According to harmonic transition-state theory on r2SCAN+rVV10//rev-vdW-DF2, the HBr(a) → Br(a) + H(a) dissociation step on the Al/Sc-terminated Al₃Sc(111) facet (remark: the same calculation in rev-vdW-DF2 missed its lab check on barriers; the saddle is mainly another motion than the bond's breaking) has a log10 of the backward rate constant in s⁻¹ (300 °C, per site at unit coverages) of -3.7 and a log10 of the reaction probability per collision from the gas (300 °C) of 0.0.

At the harmonic transition-state theory on optB88-vdW//rev-vdW-DF2 level, AlHF₂* → AlF₂* + H* on Al/Ir-terminated IrAl(110) (remark: the same calculation in rev-vdW-DF2 missed its lab check on barriers) shows a log10 of the backward rate constant in s⁻¹ (300 °C, per site at unit coverages) of 11.3 and a log10 of the reaction probability per collision from the gas (300 °C) of 0.0.

At the harmonic transition-state theory on RPBE//rev-vdW-DF2 level, dissociation of adsorbed SiClF₃ into SiClF₂* and F* on Si-terminated Mo₃Si(110) shows a log10 of the backward rate constant in s⁻¹ (300 °C, per site at unit coverages) of -0.8 and a log10 of the reaction probability per collision from the gas (300 °C) of -14.7.

According to harmonic transition-state theory on r2SCAN+rVV10//rev-vdW-DF2, SiH₃* → SiH₂* + H* on Ni(111) (remark: the same calculation in rev-vdW-DF2 missed its lab check on barriers) has a log10 of the backward rate constant in s⁻¹ (300 °C, per site at unit coverages) of 11.1.